Simulation summary

| crystal | space group | case | theory | remark | result |
|---|---|---|---|---|---|
| tetragonal LaIr2SnSi | No. 107 | - | DFT-PBEsol | - | DOS near EF (about ±0.2 eV) 0.366 states/eV per atom; modulus of rigidity (Hill average) 81.49 GPa; Young's modulus (Voigt–Reuss–Hill average) 204.3 GPa; elastic stiffness c11 249.2 GPa; elastic stiffness c12 114.1 GPa; elastic stiffness c13 88.95 GPa |
| tetragonal Zr2RuGe2 | No. 127 | under uniaxial strain of -0.5% in the [110] direction | DFT-r2SCAN | - | DOS near EF (about ±0.2 eV) 0.305 states/eV per atom; elastic strain energy 0.368 meV atom⁻¹; axial stress under uniaxial loading (tensile positive) -1.342 GPa |
| orthorhombic Hf2ZrVN4 | No. 47 | 9 GPa | DFT-r2SCAN | - | DOS near EF (about ±0.2 eV) 0.282 states/eV per atom; spin polarization around the Fermi energy 1.79 %; maximum local spin moment 1.892 Bohr magnetons |
| trigonal ordered Ta0.5Nb0.5C | No. 164 | 8 GPa | DFT-PBEsol | doubtful | DOS near EF (about ±0.2 eV) 0.468 states/eV per atom |
| tetragonal Mn2B | No. 140 | (001) plane strained biaxially by +3% | vdW-DF2 | - | DOS near EF (about ±0.2 eV) 0.984 states/eV per atom; elastic strain energy 23.73 meV atom⁻¹; average in-plane stress (σxx + σyy)/2 (tensile > 0) 13.72 GPa |
| monoclinic Pd2AuIn4 | No. 12 | - | DFT-HSE06 | - | DOS near EF (about ±0.2 eV) 0.344 states/eV per atom |
| tetragonal RuPt6Ni | No. 123 | - | LDA (VWN) | - | DOS near EF (about ±0.2 eV) 1.712 states/eV per atom; spin polarization around the Fermi energy -4.46 %; maximum local spin moment 0.238 Bohr magnetons |
| orthorhombic CaPdS2O | No. 63 | in the SrPdS2O lattice | DFT-r2SCAN | - | DOS near EF (about ±0.2 eV) 0.400 states/eV per atom |